With CCSD(T)//ωB97X-D3(BJ), we obtain for the dissociation of gaseous HfF(OH)$_3$ into HfF(OH)$_2$ and OH (remark: not checked against measurements) a bond dissociation energy (BDE) at 0 K of 5.72 eV.

Calculations on the dissociation of gaseous Ni(CO)$_2$(PF$_3$) into Ni(CO)(PF$_3$) and CO with PBE0-D3(BJ)//ωB97X-D3(BJ) (remark: not checked against measurements) yield a bond dissociation energy (BDE) at 0 K of 1.61 eV.

With B2GP-PLYP-D3(BJ)//ωB97X-D3(BJ), we obtain for the gas-phase dissociation isoprene → CH3CCH2 + C2H3 (parent molecule: 2-methyl-1,3-butadiene) (remark: not checked against measurements) a bond dissociation energy (BDE) at 0 K of 4.77 eV.

Calculations on the reaction ZrHF(g) → ZrH(g) + F(g) with CCSD(T)//ωB97X-D3(BJ) (remark: not checked against measurements; a ground state's spin is unsure) yield a bond dissociation energy (BDE) at 0 K of 6.87 eV.

With B2GP-PLYP-D3(BJ)//ωB97X-D3(BJ), we obtain for the gas-phase dissociation Sr(C5Me5)2 → Sr(C5Me5) + C5Me5 (remark: not checked against measurements) a bond dissociation energy (BDE) at 0 K of 3.55 eV.

Calculations on loss of the allyl radical from gaseous Sr(C3H5) with PBE0-D3(BJ)//ωB97X-D3(BJ) (remark: not checked against measurements) yield a bond dissociation energy (BDE) at 0 K of 1.63 eV.

Calculations on the gas-phase dissociation In(C5Me5)Me2 → InMe2 + C5Me5 with PBE0-D3(BJ)//ωB97X-D3(BJ) (remark: not checked against measurements) yield a bond dissociation energy (BDE) at 0 K of 2.18 eV.

Calculations on the reaction GeCl$_3$(NiPr$_2$)(g) → GeCl$_2$(NiPr$_2$)(g) + Cl(g) with B2GP-PLYP-D3(BJ)//ωB97X-D3(BJ) (remark: not checked against measurements) yield a bond dissociation energy (BDE) at 0 K of 3.76 eV.

Calculations on the gas-phase dissociation Si(OH)2(OMe) → Si(OH)2 + OCH3 with CCSD(T)//ωB97X-D3(BJ) (remark: not checked against measurements) yield a bond dissociation energy (BDE) at 0 K of 2.86 eV.

Calculations on the reaction IrO(OH)$_2$(g) → Ir(OH)$_2$(g) + O(g) with r2SCAN-D4//ωB97X-D3(BJ) (remark: not checked against measurements; includes a large, rough spin-orbit shift; a ground state's spin is unsure) yield a bond dissociation energy (BDE) at 0 K of 5.20 eV.

With r2SCAN-D4//ωB97X-D3(BJ), we obtain for the dissociation of gaseous InH(NH$_3$) into InH and NH$_3$ (remark: not checked against measurements) a bond dissociation energy (BDE) at 0 K of 0.42 eV.

With B2GP-PLYP-D3(BJ)//ωB97X-D3(BJ), we obtain for the reaction TeHBr(g) → TeBr(g) + H(g) (remark: not checked against measurements) a bond dissociation energy (BDE) at 0 K of 2.45 eV.

With ωB97M-V//ωB97X-D3(BJ), we obtain for the gas-phase dissociation MoCpCl → MoCl + Cp (remark: not checked against measurements) a bond dissociation energy (BDE) at 0 K of 3.83 eV.

With r2SCAN-D4//ωB97X-D3(BJ), we obtain for the gas-phase dissociation TiF4(PH3) → TiF4 + PH3 (remark: not checked against measurements) a bond dissociation energy (BDE) at 0 K of 0.21 eV.

With B2GP-PLYP-D3(BJ)//ωB97X-D3(BJ), we obtain for the reaction Si$_3$Cl$_8$(g) → SiCl$_3$SiClSiCl$_3$(g) + Cl(g) (parent molecule: octachlorotrisilane) (remark: not checked against measurements) a bond dissociation energy (BDE) at 0 K of 4.42 eV.

With r2SCAN-D4//ωB97X-D3(BJ), we obtain for the gas-phase dissociation AsHMe → AsH + CH3 (remark: not checked against measurements) a bond dissociation energy (BDE) at 0 K of 2.37 eV.